Simulation summary

r2SCAN predicts that Zn4MgSeTe4 (Imm2, orthorhombic) (with the lattice vectors of CdZn4SeTe4) has an average nearest-neighbor distance of 2.597 angstrom and an average of the 4 shortest interatomic distances from the Mg site of 2.701 angstrom.
r2SCAN gives NbScO4 (F-43m, cubic) (with the lattice vectors of AlNbO4) an average nearest-neighbor distance of 1.771 angstrom and an average of the 4 shortest interatomic distances from the Sc site of 1.821 angstrom.
PBEsol gives GaCu2Sr (C2/m, monoclinic) a lattice constant a of 7.308 angstrom, a lattice parameter b of 4.219 angstrom, a lattice parameter c of 5.785 angstrom, a ρ of 5.831 g/cc, an average nearest-neighbor distance of 2.589 angstrom and a β (conventional cell) of 114.7 degrees.
TM gives Al2CuRu (P63mc, hexagonal) a volume per atom of 14.2 Å^3/atom.
r2SCAN gives SnMnNa2Se4 (I-4, tetragonal) a K_0 of 25 GPa.
r²SCANh gives Ba3SrS4 (P4/mmm, tetragonal) a theoretical direct band gap of 3.170 eV.
HSEsol+SOC gives SnInSb (P3m1, trigonal) (uniaxial [0001] strain of +0.75%) a volume per atom of 28.3 Å^3/atom.
DD-r²SCANH predicts that GaAl5P5As (Cm) has a theoretical direct band gap of 2.829 eV.
r2SCAN predicts that BaNiSi (P4/nmm) has a volume per atom of 27.2 Å^3/atom.
LDA gives NiCr4AgTe8 (F-43m, cubic) a net magnetization of 0.74 μB/atom.
HSE06 predicts that AgZnIn (F-43m) has a min. optical phonon freq. at Γ (imag. as negative) of 102.9 cm⁻¹.
WC gives Ca6Te2Se3 (C2/m, monoclinic) (remark: doubtful: the gap is so narrow that the bands may be inverted) an electron effective mass of 0.61 m_0.